DFT results

r²SCAN with semicore states run on In-Ga-Zn oxide (amorphous, 2:2:1 metal atomic ratio), O atom (bonded to 2 In, 1 Ga and 1 Zn at 1.83 to 2.44 Å), quenched structure 1, no defects (remark: such values missed their lab check; a learned potential made the glass) finished: ¹⁷O NMR quadrupolar coupling parameter C_Q = 2.90 MHz
HSE06-D3(BJ)//r²SCAN+rVV10 run on 4H-SiC(11-20), otherwise H-terminated, reaction C2H2(g) → C2H2* (addition to dangling bonds; one C atom bonds to each site) at two top atoms that surface each other across a trough (bare Si and bare C), 1.07 nm² supercell (remark: not checked against measurements) finished: energy of reaction, from isolated reactants to product = -5.11 eV